Computed values

Task: estimate the DFT (r2SCAN) result for an In atom (bonded to 5 O; to 6 O without the defect; 2.35 Å from the defect) at an O vacancy (charge +2; the missing O was bonded to 2 In and 1 Ga; nearest metals In at 2.4 Å, Ga at 2.5 Å, In at 2.6 Å, Ga at 3.2 Å and In at 3.4 Å) in low-density amorphous structure of InGaZnO4 at 5.24 grams per cubic centimetre (remark: not checked against measurements; a learned potential made the glass; without the cell's charged background, about 0.2 eV higher per unit of positive charge; with the core hole its sign may differ).
Answer: initial-state In 1s binding-energy shift (relative to its element's mean in the defect-free film) 0.34 eV and initial-state In 1s binding-energy shift (relative to the same atom without the defect) 0.56 eV

Q: What does DFT (r2SCAN) give for an In atom (bonded to 5 O and 1 H; to 6 O without the defect; 1.94 Å from the defect) at an O vacancy holding one H (charge +1; as H on metal; the missing O was bonded to 3 In and 1 Zn; nearest metals Zn at 2.0 Å, In at 2.2 Å, In at 2.5 Å, In at 2.5 Å and In at 3.6 Å) in In-Ga-Zn oxide (amorphous, 3:1:2 metal atomic ratio) (remark: not checked against measurements; a learned potential made the glass; without the cell's charged background, about 0.2 eV higher per unit of positive charge; with the core hole its sign may differ)?
A: The initial-state In 1s binding-energy shift (relative to its element's mean in the defect-free film) is -0.19 eV and the initial-state In 1s binding-energy shift (relative to the same atom without the defect) is 0.36 eV.

Q: What does DFT (r2SCAN) give for an In atom (neighbours O at 2.12, 2.18, 2.19, 2.19 and 2.44 Å; H at 1.78 Å; nearest metal Ga at 3.19 Å; 1.78 Å from the defect) at interstitial H (charge -1; as H on metal; nearest metals In at 1.8 Å, In at 2.0 Å, Ga at 3.2 Å, In at 3.3 Å and Zn at 3.5 Å) in In-Ga-Zn oxide (amorphous, 10:1:1 metal atomic ratio) (remark: not checked against measurements; a learned potential made the glass; usually not the lowest form at this charge; without the cell's charged background, about 0.2 eV higher per unit of positive charge; with the core hole its sign may differ)?
A: The initial-state In 1s binding-energy shift (relative to its element's mean in the defect-free film) is -0.22 eV and the initial-state In 1s binding-energy shift (relative to the same atom without the defect) is -0.24 eV.

Task: estimate the DFT (r2SCAN) result for an In atom (bonded to 6 O; 2.83 Å from the defect) at interstitial H (charge +1; as a hydroxyl; nearest metals In at 2.6 Å, In at 2.7 Å, In at 2.8 Å, Ga at 2.8 Å and In at 3.0 Å) in amorphous In-Ga-Zn oxide (In:Ga:Zn = 3:1:1) (remark: not checked against measurements; a learned potential made the glass; without the cell's charged background, about 0.2 eV higher per unit of positive charge; with the core hole its sign may differ).
Answer: initial-state In 1s binding-energy shift (relative to its element's mean in the defect-free film) 0.38 eV and initial-state In 1s binding-energy shift (relative to the same atom without the defect) 0.35 eV

Task: estimate the DFT (r2SCAN) result for an In atom (bonded to 6 O; 2.92 Å from the defect) at an O vacancy holding two H (charge +2; as one H on metal and a hydroxyl; the missing O was bonded to 4 In; nearest metals In at 2.1 Å, In at 2.2 Å, In at 2.7 Å, In at 3.1 Å and In at 3.5 Å) in non-crystalline In-Zn oxide of metal composition In:Zn = 2:1 (remark: not checked against measurements; a learned potential made the glass; without the cell's charged background, about 0.2 eV higher per unit of positive charge; with the core hole its sign may differ).
Answer: initial-state In 1s binding-energy shift (relative to its element's mean in the defect-free film) -0.03 eV and initial-state In 1s binding-energy shift (relative to the same atom without the defect) 0.14 eV

Task: estimate the DFT (r2SCAN) result for an In atom (bonded to 5 O; 3.78 Å from the defect) at an O vacancy (charge +2; the missing O was bonded to 3 In and 1 Ga; nearest metals Ga at 2.1 Å, In at 2.5 Å, In at 2.5 Å, In at 2.6 Å and Zn at 2.8 Å) in amorphous In-Ga-Zn oxide (In:Ga:Zn = 4:1:1) (remark: not checked against measurements; a learned potential made the glass; without the cell's charged background, about 0.2 eV higher per unit of positive charge; with the core hole its sign may differ).
Answer: initial-state In 1s binding-energy shift (relative to its element's mean in the defect-free film) 0.32 eV and initial-state In 1s binding-energy shift (relative to the same atom without the defect) 0.21 eV

Task: estimate the DFT (r2SCAN) result for an In atom (neighbours O at 2.08, 2.13, 2.15, 2.18 and 2.21 Å; H at 1.89 Å; nearest metal Zn at 3.13 Å; 1.89 Å from the defect) at an O vacancy holding one H (charge +1; as H on metal; the missing O was bonded to 4 In; nearest metals In at 2.2 Å, In at 2.3 Å, In at 2.5 Å, In at 2.7 Å and Zn at 2.9 Å) in non-crystalline In-Zn oxide of metal composition In:Zn = 5:1 (remark: not checked against measurements; a learned potential made the glass; without the cell's charged background, about 0.2 eV higher per unit of positive charge; with the core hole its sign may differ).
Answer: initial-state In 1s binding-energy shift (relative to its element's mean in the defect-free film) -0.15 eV and initial-state In 1s binding-energy shift (relative to the same atom without the defect) -0.02 eV

Task: estimate the DFT (r2SCAN) result for an In atom (bonded to 7 O; 3.66 Å from the defect) at an O vacancy holding one H (charge +1; as H on metal; the missing O was bonded to 3 In and 1 Zn; nearest metals In at 1.9 Å, In at 2.2 Å, In at 2.3 Å, Ga at 3.5 Å and Zn at 3.5 Å) in amorphous In-Ga-Zn oxide (In:Ga:Zn = 2:1:1) (remark: not checked against measurements; a learned potential made the glass; includes a lasting rearrangement of the glass; without the cell's charged background, about 0.2 eV higher per unit of positive charge; with the core hole its sign may differ).
Answer: initial-state In 1s binding-energy shift (relative to its element's mean in the defect-free film) -0.36 eV and initial-state In 1s binding-energy shift (relative to the same atom without the defect) -0.13 eV

Task: estimate the DFT (r2SCAN) result for an In atom (bonded to 5 O; to 6 O without the defect; 3.23 Å from the defect) at an O vacancy holding two H (charge 0; as two H on metals; the missing O was bonded to 3 In and 1 Ga; nearest metals Ga at 1.9 Å, In at 2.3 Å, In at 2.3 Å, In at 2.4 Å and In at 3.5 Å) in In-Ga-Zn oxide (amorphous, 5:1:3 metal atomic ratio) (remark: not checked against measurements; a learned potential made the glass; with the core hole its sign may differ).
Answer: initial-state In 1s binding-energy shift (relative to its element's mean in the defect-free film) 0.01 eV and initial-state In 1s binding-energy shift (relative to the same atom without the defect) -0.06 eV

Task: estimate the DFT (r2SCAN) result for an In atom (bonded to 6 O; 2.64 Å from the defect) at interstitial H (charge -1; as a hydroxyl; nearest metals Ga at 2.4 Å, In at 2.5 Å, Ga at 2.6 Å, In at 2.6 Å and In at 2.7 Å) in non-crystalline In-Ga oxide of metal composition In:Ga = 2:1 (remark: not checked against measurements; a learned potential made the glass; metals trap two of the electrons, and in HSE06 such forms are almost never as stable as charge +1; without the cell's charged background, about 0.2 eV higher per unit of positive charge; with the core hole its sign may differ).
Answer: initial-state In 1s binding-energy shift (relative to its element's mean in the defect-free film) 0.41 eV and initial-state In 1s binding-energy shift (relative to the same atom without the defect) 0.03 eV

Q: What does DFT (r2SCAN) give for an In atom (bonded to 6 O; 3.08 Å from the defect) at interstitial H (charge -1; as a hydroxyl; nearest metals In at 2.6 Å, Ga at 2.6 Å, In at 2.8 Å, In at 2.8 Å and In at 3.1 Å) in amorphous In-Ga oxide (In:Ga = 3:1) (remark: not checked against measurements; a learned potential made the glass; it may ionize in a larger cell; metals trap two of the electrons, and in HSE06 such forms are almost never as stable as charge +1; includes a lasting rearrangement of the glass; without the cell's charged background, about 0.2 eV higher per unit of positive charge; with the core hole its sign may differ)?
A: The initial-state In 1s binding-energy shift (relative to its element's mean in the defect-free film) is -0.32 eV and the initial-state In 1s binding-energy shift (relative to the same atom without the defect) is 0.28 eV.

Q: What does DFT (r2SCAN) give for an In atom (bonded to 5 O; 2.44 Å from the defect) at interstitial H (charge -1; as a hydroxyl; nearest metals Ga at 2.3 Å, In at 2.4 Å, In at 2.4 Å, Zn at 2.5 Å and Ga at 2.5 Å) in amorphous In-Ga-Zn oxide (In:Ga:Zn = 2:2:1) (remark: not checked against measurements; a learned potential made the glass; it may ionize in a larger cell; metals trap two of the electrons, and in HSE06 such forms are almost never as stable as charge +1; without the cell's charged background, about 0.2 eV higher per unit of positive charge; with the core hole its sign may differ)?
A: The initial-state In 1s binding-energy shift (relative to its element's mean in the defect-free film) is -0.33 eV and the initial-state In 1s binding-energy shift (relative to the same atom without the defect) is -0.04 eV.